- Si(100)-(2×1), with one H on each dimer atom, after adding 5.1 HF per nm², one impact of a neutral 25 eV Ar atom, normal incidence, b(F) = 1.55 Å and b(Si) = 1.44 Å, with F 0.4 Å above and Si 0.5 Å below the top, T_s = 0 K: DFT (r2SCAN) (remark: not checked against measurements; a longer run might end differently; one trajectory, not a mean) net energy change of the relaxed slab plus any departed species at rest, relative to the pristine slab and the free projectile 0.62 eV
- bare Ge(100) p(2x2) slab with tilted dimers, one impact of a neutral 50 eV Ar atom, incident at 0° to the surface normal, trajectory 0.78 Å and 1.28 Å from two Ge atoms at depths of 3.0 Å and 4.4 Å below the top respectively, 0 K slab: r²SCAN+rVV10 on r²SCAN geometries (remark: not checked against measurements; not converged with the k-mesh; one trajectory, not a mean) net energy change of the relaxed slab plus any departed species at rest, relative to the pristine slab and the free projectile 12.54 eV
- GaN(0001) with 75% of a monolayer of Cl, counted per top Ga atom, one impact of a neutral 25 eV Xe atom, normal incidence, b(Cl) = 1.42 Å and b(Ga) = 0.16 Å, with Cl 1.8 Å above and Ga 0.1 Å below the top, T_s = 0 K: DFT (r2SCAN) (remark: not checked against measurements; one trajectory, not a mean; too near zero to tell its sign) net energy change of the relaxed slab plus any departed species at rest, relative to the pristine slab and the free projectile 0.00 eV
- hydroxylated monoclinic HfO2(-111), with 2.3 terminal OH and 2.3 bridging OH per nm², after adding 3.1 HF per nm², one impact of a neutral 25 eV Ar atom, normal incidence, aimed 0.1 Å from the highest Hf atom, on a line passing 0.69 Å from an F 0.3 Å above the top and 0.10 Å from an Hf 1.6 Å below the top, slab at 0 K: RPBE on r²SCAN geometries (remark: not checked against measurements; one trajectory, not a mean) net energy change of the relaxed slab plus any departed species at rest, relative to the pristine slab and the free projectile 2.09 eV
- bare anatase TiO2(101), one impact of a neutral 25 eV Ar atom, normally incident, aim offset 0.1 Å from the highest Ti atom, line passing O (at the top) at 1.58 Å and Ti (0.9 Å below the top) at 0.10 Å, slab 0 K: PBEsol on r²SCAN geometries (remark: not checked against measurements; one trajectory, not a mean) net energy change of the relaxed slab plus any departed species at rest, relative to the pristine slab and the free projectile 2.42 eV
- β-phase Si3N4(0001) with Si–H at 6.0 per nm² and NH at 6.0 per nm², one impact of a neutral 50 eV Ar atom, normal incidence, b(H) = 0.10 Å and b(N) = 0.53 Å, with H 0.6 Å above and N 0.2 Å below the top, T_s = 0 K: PBEsol on r²SCAN geometries (remark: not checked against measurements; a longer run might end differently; one trajectory, not a mean) net energy change of the relaxed slab plus any departed species at rest, relative to the pristine slab and the free projectile 9.20 eV
- amorphous SiO2 with 2.1 OSiMe3/nm² and 2.1 OH/nm², one impact of a neutral 50 eV Ar atom, vertical incidence, aimed 0.1 Å from the highest Si, line passing 1.55 Å from an H at z = +1.8 Å and 1.67 Å from an H at z = +1.9 Å (z up from the top), slab 0 K: DFT (r2SCAN) (remark: not checked against measurements; a longer run might end differently; one trajectory, not a mean; a learned potential made the glass) net energy change of the relaxed slab plus any departed species at rest, relative to the pristine slab and the free projectile 4.02 eV
- restructured form of amorphous Al2O3 with F, one impact of a neutral 50 eV Ar atom, θ = 0°, impact point 0.1 Å from the uppermost Al atom, impact parameter 0.84 Å to an F at +1.3 Å and 0.10 Å to an Al at 0 Å relative to the top, T_s = 0 K: DFT (r2SCAN) (remark: not checked against measurements; one trajectory, not a mean; a learned potential made the glass) net energy change of the relaxed slab plus any departed species at rest, relative to the pristine slab and the free projectile 1.80 eV
- pristine aluminum (100) surface, one impact of a neutral 25 eV Ar atom, incident perpendicular to a 0 K slab, targeted 0.1 Å from the uppermost Al atom, undeflected path passing 0.10 Å from a top Al atom and 1.90 Å from one 2.1 Å below the top: RPBE on r²SCAN geometries (remark: not checked against measurements; one trajectory, not a mean) net energy change of the relaxed slab plus any departed species at rest, relative to the pristine slab and the free projectile 1.20 eV